Computed values

* Sc2Ga3AlN6 [C2/m]: GW (G0W0 from PBEsol) computed smallest direct gap 2.998 eV